Computed values

Calculations on a nanosheet of ordered Sn₀.₅Ge₀.₅S₀.₅Se₀.₅ with DFT (PBEsol) yield a directional harmonic mean hole mass ⟨1/mh*⟩⁻¹ of 0.196 m_0.
With DFT-LDA, we obtain for NiPtCoFe (P4mm) a DOS within ~0.2 eV of EF of 1.038 states/eV per atom, a mean Fermi velocity ⟨vF⟩ of 2.418 10⁵ m/s, a spin polarization near the Fermi level of -56.36 % and a maximum local spin moment of 2.715 μB.
Calculations on AlBP₂ (Pm) (uniaxially strained by -1% along [001]) with DFT (PBE) yield a cell volume per atom of 16.1 Å3/atom.
Calculations on ZrTa3Si4 (Cmc21) with r2SCAN meta-GGA yield a ρ_calc of 9.855 g/cc, an average nearest-neighbor distance ⟨dNN⟩ of 2.513 angstrom, a unit-cell parameter a of 7.615 angstrom, a lattice constant b of 10.08 angstrom, a length of lattice vector c of 6.553 angstrom and an average distance from the Ta site to its 7 nearest neighbors of 2.668 angstrom.
With rSCAN, we obtain for Fe₂RuScO₆ (R3) a cell volume per atom of 10.6 Å3/atom.
With EAM (force field), we obtain for Fe2Pt2PdNi (Cm) (+3.6% uniaxial strain along [100]) a strain energy per atom of 4.940 meV per atom and a uniaxial normal stress (compression negative) of 3.687 GPa.
With r2SCAN meta-GGA, we obtain for Na2PbO2 (C2/c) a cell volume per atom of 19.1 Å3/atom.
Calculations on AlBNSb (Pmm2) with PBE+D3(BJ) yield a longest B–neighbour distance in the first coordination sphere of 1.523 angstrom.
With HSE06 hybrid DFT, we obtain for ordered GaP₀.₅As₀.₅ (Pmn2₁) a theoretical minimum vertical band gap of 2.074 eV. In the lab, GaP0.5As0.5 (alloy, F-43m) shows a smallest direct gap of 2.04 eV (polycrystal, 1e+17 carriers per cm³, 300 K, electroreflectance).
Calculations on Sn₂GePb (P4̄m2) with DFT (PBEsol) yield a DOS within ~0.2 eV of EF of 0.153 states/eV per atom, a G_Hill of 19.14 GPa, a Hill-averaged Young's modulus of 49.85 GPa, a C11 of 69.35 GPa, a C12 of 23.10 GPa and a C13 of 33.34 GPa.
With GW (G0W0 from PBE), we obtain for cubic HfO2 (Fm-3m) a theoretical minimum vertical band gap of 5.083 eV. Experiment gives HfO2 (phase not stated) a smallest direct gap of 5.9 eV.
With DFT (PBEsol), we obtain for TiBaO₂S (Pm) (uniaxially strained by -2.4% along [010]) a theoretical minimum vertical band gap of 1.671 eV.
With MACE-MPA-0 (machine-learned potential), we obtain for AuPd₆Fe (P4/mmm) (+1.5% biaxial strain parallel to (110)) a strain energy per atom of 5.736 meV per atom and an average in-plane stress (tensile positive) of 3.910 GPa.
With rigid-ion Morse (force field), we obtain for ordered Mg₀.₇₅Zn₀.₂₅O (P2₁/m) a cell volume per atom of 9.4 Å3/atom.
Calculations on a nanosheet of tin disulfide (in-plane εxx = εyy = +3%) with PET-MAD-S 1.6 (machine-learned potential) yield a strain energy per atom of 20.54 meV per atom and an average in-plane stress σ2D (+ tensile, − compressive) of 2.655 N/m.
With DFT (PBEsol), we obtain for cubic cesium manganese fluoride a ρ_calc of 5.169 g/cc, an average nearest-neighbor distance ⟨dNN⟩ of 2.320 angstrom, a unit-cell parameter a of 4.285 angstrom and an average distance from the Cs site to its 12 nearest neighbors of 3.030 angstrom. In experiments on it, a = 4.331 Å (cubic perovskite (CsMnF3 II), high-pressure phase quenched to ambient conditions).